With derived from HSE06, and from the study of self-trapping (r2SCAN, with the carrier's self-interaction removed), with any spin-orbit correction, we obtain for monoclinic SrSiN2 (P21/c) a theoretical band gap, with any spin-orbit shift, less the depth of the self-trapped hole's level of 3.40 eV. Calculations on orthorhombic perovskite ScLaO3 with derived from HSE06, and from the study of self-trapping (r2SCAN, with the carrier's self-interaction removed), with any spin-orbit correction yield a theoretical band gap, with any spin-orbit shift, less the depth of the self-trapped hole's level of 4.67 eV.